## CsMo2I2Br5 (space group I-42d)
r2SCAN+U+rVV10 results
largest atomic magnetic moment: 2.25 Bohr magnetons
μ_0M_s: 0.00 T
magnetic energy difference ΔE = E_other − E_FM (lowest-energy other order): -22 meV per magnetic atom

## Fr9Mn2O2F9 (space group Imm2)
r2SCAN+U results
largest atomic magnetic moment: 4.01 Bohr magnetons
μ_0M_s: 0.00 T
magnetic energy difference ΔE = E_other − E_FM (lowest-energy other order): -50 meV per magnetic atom

## BaCoN (space group P4/mmm)
r2SCAN+rVV10 results
largest atomic magnetic moment: 1.37 Bohr magnetons
μ_0M_s: 0.00 T
magnetic energy difference ΔE = E_other − E_FM (lowest-energy other order): -304 meV per magnetic atom

## Pd4Pt3Cu4 (space group R-3m)
DFT-r2SCAN results
remark: the magnetic order is undecided
largest atomic magnetic moment: 0.37 Bohr magnetons
μ_0M_s: 0.09 T
absolute spin polarisation at the Fermi level: 40 %
magnetic energy difference ΔE = E_other − E_FM (lowest-energy other order): 0.0 meV per magnetic atom

## Ti2MnSi2 (space group P4/mbm)
DFT-PBE results
largest atomic magnetic moment: 1.67 Bohr magnetons
μ_0M_s: 0.22 T
absolute spin polarisation at the Fermi level: 18 %
magnetic energy difference ΔE = E_other − E_FM (lowest-energy other order): 13 meV per magnetic atom

## MnFeRuSb (space group F-43m)
DFT-r2SCAN results
largest atomic magnetic moment: 3.59 Bohr magnetons
μ_0M_s: 0.00 T
absolute spin polarisation at the Fermi level: 0.0 %
magnetic energy difference ΔE = E_other − E_FM (lowest-energy other order): -67 meV per magnetic atom

## BaNpO3 (space group Pnma)
DFT-r2SCAN results
largest atomic magnetic moment: 2.59 Bohr magnetons
μ_0M_s: 0.00 T
magnetic energy difference ΔE = E_other − E_FM (lowest-energy other order): -6 meV per magnetic atom

## NaCuFe2O4 (space group P-3m1)
r2SCAN+U results
largest atomic magnetic moment: 4.00 Bohr magnetons
μ_0M_s: 0.00 T
magnetic energy difference ΔE = E_other − E_FM (lowest-energy other order): -4 meV per magnetic atom

## CoMnO3 (space group R3c)
r2SCAN+U results
largest atomic magnetic moment: 2.71 Bohr magnetons
μ_0M_s: 0.00 T
magnetic energy difference ΔE = E_other − E_FM (lowest-energy other order): -34 meV per magnetic atom
experimental value: CoMnO3 (ilmenite, R-3): saturation magnetisation = 0.161 T (298 K)

## Ti3Fe9Si4 (space group Cmmm)
DFT-r2SCAN results
largest atomic magnetic moment: 2.87 Bohr magnetons
μ_0M_s: 0.26 T
absolute spin polarisation at the Fermi level: 98 %
magnetic energy difference ΔE = E_other − E_FM (lowest-energy other order): 4 meV per magnetic atom

## CeU2O7 (space group Imm2)
r2SCAN+U results
largest atomic magnetic moment: 0.88 Bohr magnetons
μ_0M_s: 0.00 T
magnetic energy difference ΔE = E_other − E_FM (lowest-energy other order): -2 meV per magnetic atom

## Ba2CoSbO6 (space group I4/mmm)
DFT-r2SCAN results
largest atomic magnetic moment: 2.84 Bohr magnetons
μ_0M_s: 0.00 T

## KMn2SbO (space group I4mm)
DFT-r2SCAN results
largest atomic magnetic moment: 3.62 Bohr magnetons
μ_0M_s: 0.00 T
absolute spin polarisation at the Fermi level: 0.0 %
magnetic energy difference ΔE = E_other − E_FM (lowest-energy other order): -327.3 meV per magnetic atom

## K2NaFeO2 (space group P4/nmm)
DFT-r2SCAN results
largest atomic magnetic moment: 2.51 Bohr magnetons
μ_0M_s: 0.00 T
magnetic energy difference ΔE = E_other − E_FM (lowest-energy other order): -15 meV per magnetic atom

## Rb3FeO4 (space group Fmm2)
r2SCAN+U results
largest atomic magnetic moment: 2.32 Bohr magnetons
μ_0M_s: 0.00 T
magnetic energy difference ΔE = E_other − E_FM (lowest-energy other order): -4 meV per magnetic atom

## CuMn3Cr4O12 (space group Imm2)
DFT-r2SCAN results
remark: the magnetic order is undecided
largest atomic magnetic moment: 3.31 Bohr magnetons
μ_0M_s: 1.31 T
absolute spin polarisation at the Fermi level: 100 %
magnetic energy difference ΔE = E_other − E_FM (lowest-energy other order): 2 meV per magnetic atom

## CrSb3 (space group Im-3)
DFT-r2SCAN results
remark: the magnetic order is undecided
largest atomic magnetic moment: 3.00 Bohr magnetons
μ_0M_s: 0.32 T
absolute spin polarisation at the Fermi level: 94 %
magnetic energy difference ΔE = E_other − E_FM (lowest-energy other order): 3 meV per magnetic atom

## Na2RuOsO6 (space group P21/c)
DFT-r2SCAN results
largest atomic magnetic moment: 1.16 Bohr magnetons
μ_0M_s: 0.00 T

## La2FeO2S2 (space group Pccm)
DFT-r2SCAN results
largest atomic magnetic moment: 3.27 Bohr magnetons
μ_0M_s: 0.00 T
magnetic energy difference ΔE = E_other − E_FM (lowest-energy other order): -4 meV per magnetic atom

## Ca2LaMg (space group P4/mmm)
DFT-r2SCAN results
largest atomic magnetic moment: 0.12 Bohr magnetons
μ_0M_s: 0.04 T
absolute spin polarisation at the Fermi level: 3 %
magnetic energy difference ΔE = E_other − E_FM (lowest-energy other order): 13 meV per magnetic atom

## Y2Co3Si5 (space group C2/c)
DFT-r2SCAN results
remark: the magnetic order is undecided
largest atomic magnetic moment: 0.64 Bohr magnetons
μ_0M_s: 0.00 T
absolute spin polarisation at the Fermi level: 0.0 %
magnetic energy difference ΔE = E_other − E_FM (lowest-energy other order): -3 meV per magnetic atom

## Sc2Bi (space group P4/nmm)
r2SCAN+rVV10 results
remark: the magnetic order is undecided
largest atomic magnetic moment: 0.36 Bohr magnetons
μ_0M_s: 0.07 T
absolute spin polarisation at the Fermi level: 12 %
magnetic energy difference ΔE = E_other − E_FM (lowest-energy other order): 3 meV per magnetic atom

## RbFe(CO3)2 (space group R-3m)
DFT-HSE06 results
largest atomic magnetic moment: 4.09 Bohr magnetons
μ_0M_s: 0.00 T
magnetic energy difference ΔE = E_other − E_FM (lowest-energy other order): -28 meV per magnetic atom

## SrCu2PdO4 (space group P4/mmm)
DFT-r2SCAN results
largest atomic magnetic moment: 0.46 Bohr magnetons
μ_0M_s: 0.01 T
absolute spin polarisation at the Fermi level: 56 %
magnetic energy difference ΔE = E_other − E_FM (lowest-energy other order): -60.1 meV per magnetic atom